First-principles data

[RPBE] fcc Pd: density of states within about 0.2 eV of the Fermi level = 2.239 states/eV per atom, mean Fermi velocity = 2.787 10⁵ m/s
[r2SCAN] orthorhombic TiVO4 (Pnc2): density of states within about 0.4 eV of the Fermi level = 0.256 states/eV per atom, spin polarisation near the Fermi level = 99.72 %, largest spin moment on one atom = 1.021 μB
[PBE+U] tetragonal Ca2MoCrO6 (P4/mmm): lattice constant a = 3.960 Å, lattice constant c = 7.721 Å
[PBE] orthorhombic W2GeSi3 (Imma), at p = 6 GPa: calculated band gap = 0.0 eV
[SevenNet-l3i5 (machine-learned potential)] orthorhombic Zr3NbO8 (Amm2): shear modulus (Hill average) = 46.68 GPa, Young's modulus (Hill average) = 128.0 GPa, Poisson's ratio (Hill average) = 0.371, longitudinal speed of sound in a polycrystal = 6.201 km/s, transverse speed of sound in a polycrystal = 2.812 km/s, elastic Debye temperature = 417.1 K
[PBEsol] tetragonal PbTiO3 (P4mm), -1% uniaxial strain along [001]: energy relative to the unstrained cell = 0.213 meV/atom, uniaxial stress, positive in tension = -0.242 GPa
[PET-OMat-S (machine-learned potential)] full-Heusler TaFe2Al (Fm-3m): volume = 13 Å³ per atom
[PBE+D3] antiperovskite La3AlN (Pm-3m), at 1 GPa: volume = 25 Å³ per atom
[PBEsol] tetragonal InGa2N3 (I-4m2), (001) plane strained biaxially by +1%: volume = 13 Å³ per atom
[MACE-MPA-0 (machine-learned potential)] orthorhombic CuInSiO4 (I2_12_12_1), at p = 3 GPa (remark: doubtful: it relaxed to a cell whose proportions differ from the given one's by over 8%): volume = 12 Å³ per atom
[PBEsol] orthorhombic NbAg (Cmmm): density of states within about 0.2 eV of the Fermi level = 0.752 states/eV per atom, mean Fermi velocity = 5.453 10⁵ m/s, shear modulus (Hill average) = 45.71 GPa, Young's modulus (Hill average) = 125.0 GPa, Poisson's ratio (Hill average) = 0.367, longitudinal speed of sound in a polycrystal = 4.698 km/s
[r2SCAN] triclinic FeZnC2O6 (P-1): largest spin moment on one atom = 3.670 μB